Calculated properties

| Compound | Space group | System | Functional | Remark | Result |
|---|---|---|---|---|---|
| Si2ON2 | Cmc21 | self-trapped electron | r²SCAN | - | trapping energy E_trap 0.17 eV; level position below the CBM 3.23 eV; lattice deformation energy 3.06 eV |
| Ba3P6O6N8 | P-3, no. 147 | small electron polaron | r²SCAN | - | trapping energy E_trap 1.42 eV; level position below the CBM 4.93 eV; lattice deformation energy 3.51 eV |
| cubic ZnIn2S4 | Fd-3m, no. 227 | hole self-trapping | r²SCAN | no self-trapped carrier was found | trapping energy E_trap 0.00 eV |
| Sr2AlGeP | P21/m, no. 11 | small electron polaron | r2SCAN+rVV10 | no self-trapped carrier was found | trapping energy E_trap 0.00 eV |
| MgGe2O5 | P-1, no. 2 | small electron polaron | r²SCAN | no self-trapped carrier was found | trapping energy E_trap 0.00 eV |
| CaTe2O5 | P21/c, no. 14 | small electron polaron | r²SCAN | - | trapping energy E_trap 0.93 eV; level position below the CBM 2.72 eV; lattice deformation energy 1.79 eV; barrier height for site-to-site hopping 0.59 eV |
| CuHg2AlSe4 | I-4 | self-trapped electron | r2SCAN+rVV10 | no self-trapped carrier was found | trapping energy E_trap 0.00 eV |
| GaAlTe3 | Cc, no. 9 | small electron polaron | r2SCAN+rVV10 | no self-trapped carrier was found | trapping energy E_trap 0.00 eV |
| scheelite-type BaWO4 | I41/a | self-trapped hole | r²SCAN | - | trapping energy E_trap 0.66 eV; height of the level above the top of the valence band 2.10 eV; lattice deformation energy 1.44 eV |
| MgMoN2 | P63/mmc | self-trapped hole | r²SCAN | no self-trapped carrier was found | trapping energy E_trap 0.00 eV |
| KF·2H2O | Pmc21, no. 26 | small electron polaron | r2SCAN+rVV10 | no self-trapped carrier was found | trapping energy E_trap 0.00 eV |
| K2Si2O5 | Cc, no. 9 | hole self-trapping | r²SCAN | - | trapping energy E_trap 1.23 eV; height of the level above the top of the valence band 2.68 eV; lattice deformation energy 1.45 eV |
| BiScO3 | R3c, no. 161 | hole self-trapping | r²SCAN | - | trapping energy E_trap 0.55 eV; height of the level above the top of the valence band 1.32 eV; lattice deformation energy 0.77 eV; barrier height for site-to-site hopping 0.21 eV |
| GeNb2Te4 | P21/c, no. 14 | hole self-trapping | r2SCAN+rVV10 | no self-trapped carrier was found | trapping energy E_trap 0.00 eV |
| paratellurite (TeO2) | - | small electron polaron | r²SCAN | - | trapping energy E_trap 0.48 eV; level position below the CBM 2.59 eV; lattice deformation energy 2.11 eV |
| M'-LuTaO4 | - | hole self-trapping | r²SCAN | - | trapping energy E_trap 0.47 eV; height of the level above the top of the valence band 1.81 eV; lattice deformation energy 1.34 eV |
| C9H5CrNO4 | P21/c, no. 14 | hole self-trapping | r2SCAN+rVV10 | - | trapping energy E_trap 0.24 eV; height of the level above the top of the valence band 0.54 eV; lattice deformation energy 0.30 eV; barrier height for site-to-site hopping 0.11 eV |
| SrBi6O4(PO4)4 | P-1, no. 2 | small electron polaron | r²SCAN | - | trapping energy E_trap 0.78 eV; level position below the CBM 1.96 eV; lattice deformation energy 1.18 eV |
| CuP2Se | Pbca, no. 61 | hole self-trapping | r2SCAN+rVV10 | no self-trapped carrier was found | trapping energy E_trap 0.00 eV |
| NiAs-type BaO | - | hole self-trapping | r²SCAN | - | trapping energy E_trap 0.19 eV; height of the level above the top of the valence band 1.10 eV; lattice deformation energy 0.91 eV |
| IrSbS | Pbca, no. 61 | small electron polaron | r²SCAN | no self-trapped carrier was found | trapping energy E_trap 0.00 eV |
| GeAsSe | Pnna, no. 52 | small electron polaron | r2SCAN+rVV10 | no self-trapped carrier was found | trapping energy E_trap 0.00 eV |
| MgSO4 | Pnma, no. 62 | hole self-trapping | r²SCAN | - | trapping energy E_trap 1.04 eV; height of the level above the top of the valence band 2.70 eV; lattice deformation energy 1.66 eV |
| ZrS2 | R-3m, no. 166 | small electron polaron | r2SCAN+rVV10 | no self-trapped carrier was found | trapping energy E_trap 0.00 eV |